Task: estimate the RPA@r2SCAN result for Cr2Ta3 (space group I4/mmm).
Answer: formation enthalpy 0.00 eV per atom

Task: estimate the PBEsol+D3 result for BiAuRb2Cs3Sb (space group R3m) (remark: doubtful: it includes the strain energy of another functional's geometry).
Answer: formation enthalpy -0.42 eV per atom